DFT results

tetragonal Al2BeSe4 [I-4] | DD-r2SCANH with spin-orbit coupling | theoretical band gap 3.72 eV
orthorhombic BeHf2Si [Amm2], spin-orbit: if heavy | the Boltzmann equation for a metal (r2SCAN, scaled by Ziman's formula, with PBEsol's spin-orbit correction) | phonon-limited resistivity at 77 K by Ziman's formula in r2SCAN, with any correction for spin-orbit coupling 3.86 μΩ cm
rhombohedral AgSb3 [R-3m] | Eliashberg theory (on r2SCAN's linear response, with PBEsol's spin-orbit correction) | coherence length without defects in r2SCAN, with any correction for spin-orbit coupling 120 nm | product of λ and the phonons' mean square energy in r2SCAN, with any correction for spin-orbit coupling 84 meV² | logarithmic mean energy of the phonons that couple 7.6 meV
tetragonal SiS2 (silicon disulfide) [P4_2/nmc] | r2SCAN+rVV10 | net magnetic moment 0.00 μB/atom
hexagonal SnMgNa2 [P6_3/mmc] | HSE06+D3 | theoretical band gap 0.20 eV
BaCo(SO4)2 [C2/m] | r2SCAN+U | net magnetic moment 0.00 μB/atom
trigonal La8Ge10Si8O13 [P-3m1] | r2SCAN | formation energy -2.01 eV/atom
GeTeO5 [C2/c] | HSEsol | theoretical band gap 3.93 eV
orthorhombic Sn3Ir2Co [Amm2] | r2SCAN | shear modulus 73 GPa | Young's modulus 187 GPa
orthorhombic Mo2NbTaC2N2 [Pmm2] | r2SCAN | formation energy -0.72 eV/atom
WFeB [Pnma] | r2SCAN, with independent particles | film's extinction coefficient k at 193 nm 2.37 | film's refractive index n at 193 nm 2.02 | thickness for an optical density of 3 at 193 nm 44 nm
rhombohedral ZnSnB2O6 [R-3], element: Sn | harmonic phonons in HSE06 (as a correction to r2SCAN's) | lowest optical phonon at Γ (negative if imaginary) by HSE06 163 cm⁻¹ | highest phonon at Γ without the LO shift by HSE06 1262 cm⁻¹ | lowest phonon among the waves that double the cell (negative if imaginary) by HSE06 85 cm⁻¹ | most imaginary phonon (negative, or 0 if there is none) by HSE06 0 cm⁻¹ | top of the phonon spectrum by HSE06 1420 cm⁻¹ | mean phonon frequency by HSE06 540 cm⁻¹